DFT-r2SCAN predicts that Sc₆Ag₅Bi (Immm) has a mean ε2 over 800–2500 nm (interband only, no Drude term) of 23.
DFT-r2SCAN predicts that CaZn₂Ge₂ (C2/m) has a magnitude of e²qQ/h at the Zn site of 4.85 MHz, a highest NQR transition frequency for Zn of 1.42 MHz, a Vzz at the Ge nucleus of 7.27 ×10²¹ V/m², a η of the EFG at Ge of 0.26, a magnitude of e²qQ/h at the Ge site of 34.4 MHz and a highest NQR transition frequency for Ge of 5.71 MHz.